film of CsCl-type TmTl (100) on cubic MgAl2O4 (100); r²SCAN+rVV10; dipole-induced potential shift at the interface -0.63 eV
film of cubic LaNi2 (111) on wolframite NiWO4 (010); r²SCAN+rVV10; dipole-induced potential shift at the interface -1.14 eV
P-4m2 InGaP2(001) [zincblende (100)] on I-42d ZnSnP2(100), fit 2; r²SCAN+rVV10; dipole-induced energy shift at the interface 0.59 eV
film of hexagonal MoN (10-10) on cubic Cu3TaSe4 (100); r²SCAN+rVV10; dipole-induced potential shift at the interface -0.08 eV
I4/mcm Mo5Si3(100) on R-3c IrF3(10-11); r²SCAN+rVV10; dipole-induced potential shift at the interface -2.54 eV
film of tetragonal ZnGeAs2 (101) on tetragonal AgInS2 (101), lattice match 2; r²SCAN+rVV10; dipole-induced energy shift at the interface -0.73 eV
film of CrB-type NiB (110) on tetragonal SrTiN2 (001); r²SCAN+rVV10; dipole-induced potential shift at the interface 3.16 eV
film of tetragonal NbP (001) on cubic InSb (100); r²SCAN+rVV10; dipole-induced potential shift at the interface 0.57 eV
film of tetragonal TaO2 (100) on rhombohedral Al6Ge5 (10-11); r²SCAN+rVV10; dipole-induced potential shift at the interface 0.11 eV
film of pyrochlore Gd2Ti2O7 (100) on c-BN (100); r²SCAN+rVV10; dipole-induced potential shift at the interface -1.85 eV
monolayer phosphorene stacked on monolayer PdSe2; r²SCAN+rVV10; interface dipole (ID) -0.024 eV
film of tetragonal BaTiO3 (210) on cubic CsBr (110); r²SCAN+rVV10; dipole-induced potential shift at the interface 0.35 eV
film of TiO2 (101) [P42/mnm] on tetragonal La2Pd2O5 (110); r²SCAN+rVV10; dipole-induced potential shift at the interface 1.63 eV
film of rhombohedral B13C2 (0001) on orthorhombic SiSe2 (100); r²SCAN+rVV10; dipole-induced potential shift at the interface 0.40 eV
film of rhombohedral BiAlO3 (11-20) on tetragonal MgF2 (100); r²SCAN+rVV10; dipole-induced potential shift at the interface -2.09 eV
film of cubic CaTe (100) on cubic PbSe (100); r²SCAN+rVV10; dipole-induced potential shift at the interface -0.09 eV
film of cuprite Cu2O (110) on orthorhombic BaMgF4 (010); r²SCAN+rVV10; dipole-induced potential shift at the interface 0.35 eV
film of CrB-type NiB (110) on orthorhombic CoAsS (010); r²SCAN+rVV10; dipole-induced potential shift at the interface -0.20 eV